Computed values

[r2SCAN+rVV10] amorphous HfO2 surface bearing 6.7 OH groups per nm², tricarbonyl(trimethylenemethane)ruthenium adsorbed on a full inhibitor layer of bis(dimethylamino)dimethylsilane (bound by SiMe2(NMe2)2 + H* → SiC4H12N* + C2H7N; 1.7 per nm²), less one molecule per cell,, in-plane cell area 1.19 nm² (remark: one patch of a glass that a learned potential made): minimum O(molecule)–Hf(surface) distance = 2.67 Å, precursor Ru height above the top non-hydrogen atom of the undisturbed layer = -1.5 Å, net Bader charge of the adsorbed molecule = -0.02 e